Σ9 (221)[11̄0] symmetric tilt grain boundary in face-centred cubic Cu with S replacing Cu at the boundary, GB coverage: 1 S/(0.39 nm²), loading: tension along the GB normal, T: 0 K, lateral lattice: fixed, bicrystal: 80 sites, min. width: 5.1 Å, GB spacing: 12 Å by DFT-r2SCAN (remark: not checked against measurements; usually a few % past an instability) => ideal tensile strength (the highest normal stress) 11.9 GPa
W [Im-3m], ordered alloy with Ag on 1 of 16 W sites, neutral W15Ag cell of symmetry Pm-3m, in tension along [100], other stresses relaxed by DFT-r2SCAN (remark: not checked against measurements; earlier instabilities weren't tested) => ideal tensile strength (first peak of the true stress) 24.1 GPa, engineering tensile strain at the peak stress 16.3 %, change in the ideal tensile strength from the pure host's -25.4 %